{"compound": "GeSi3", "space_group": "P-4m2", "method": "DFT-PBEsol", "remark": "doubtful: the gap is so narrow that the bands may be inverted", "effective mass of electrons [m₀]": 0.29}
{"compound": "CsRbS", "space_group": "R-3m", "method": "PBEsol+D3(BJ)", "effective mass of electrons [m₀]": 0.34}
{"compound": "Al2BNP2", "space_group": "Cm, #8", "method": "DFT-r2SCAN", "remark": "doubtful", "effective mass of electrons [m₀]": 0.32}
{"compound": "magnesium lead selenide Mg3PbSe4", "space_group": "Pmmm, #47", "method": "DFT-r2SCAN", "effective mass of electrons [m₀]": 0.31}